Computed values

hybrid DFT (HSE06) gives MgZnLa₂Ge₂ (#71) a bulk modulus K of 60 GPa. PET-MAD-S 1.6 (machine-learned potential) predicts that Ba₄AsTe₂I (#139) (on the lattice of Ba4SbTe2I) has a bulk modulus K of 23 GPa. PET-MAD-S 1.6 (machine-learned potential) predicts that Mo₂TiSiC₄ (#156) has a bulk modulus K of 194 GPa. DFT (PBEsol) predicts that EuZn (#62) has a bulk modulus K of 35 GPa.